{"formula": "wurtzite CdS", "sg": "P63mc", "xc": "vdW-DF-cx", "calculated band-gap energy [eV]": 1.09, "experiment": "band gap = 2.4 eV (greenockite)"}